formula	space group	case	method	remark	result
rhombohedral CsIO3	R3m	in the unit cell of RbIO3	DFT-PBEsol	-	lowest optical phonon frequency at Γ (imaginary shown as negative) 95.58 cm⁻¹
cubic BaSrMgMoO6	F-43m	at 10 GPa	DFT-r2SCAN	-	theoretical energy band gap 2.54 eV
half-Heusler VNiSb	-	at 2.5 GPa	PBEsol+SOC	-	magnetic moment 0.66 μB per atom
tetragonal Ca4AuZn	P4/mmm	-	DFT-HSE06	-	density of electronic states g(E) within roughly 0.2 eV on either side of the Fermi level 0.687 states/eV per atom
orthorhombic NbMo4	Fmmm	-	DFT-r2SCAN	-	volume 16.1 Å3/atom
tetragonal Ca2PtPd	P4/mmm	-	TM	-	ΔHf -0.59 eV atom⁻¹
Mg2Zr2Ag	I4/mmm	-	DFT-PBEsol	without LO-TO splitting	highest phonon wavenumber at q = 0 (without LO–TO splitting) 231 cm⁻¹
cubic CaZrCl6	Fm-3m	-	DFT-PBEsol	doubtful	conduction-band effective mass 1.07 m_0
monoclinic MgWSe4	P2/c	-	DFT-HSE06	-	volume 23.6 Å3/atom
CaPb2Te3	Immm	-	DFT-r2SCAN	-	lowest optical phonon frequency at Γ (imaginary shown as negative) 39.16 cm⁻¹; orientation-averaged phonon thermal conductivity at room temperature 1.095 W/mK; average lattice thermal conductivity of the isotopically pure crystal at room temperature 1.101 W/mK
monoclinic Pb2PtS6	C2/m	-	r2SCAN+rVV10	-	compression modulus 39 GPa
orthorhombic GaAl3P3Sb	Amm2	-	BEEF-vdW	-	volume 23.0 Å3/atom